Simulation summary

A surface W atom (bonded to 10 W, and to N of the adsorbate; 0.1 Å above the adsorbate-free surface's top heavy atom) beside intact adsorbed pyridine on W(110) (clean surface) (coverage 0.88 per nm²) was studied in PBEsol ΔSCF on r2SCAN+rVV10 geometries (remark: its lab check passed, but had no case like this), where its W 4f7/2 XPS peak position on a Fermi-referenced binding-energy scale calibrated with one measured line equals 31.45 eV and its W 4f7/2 core-level shift with respect to the substrate line equals 0.06 eV.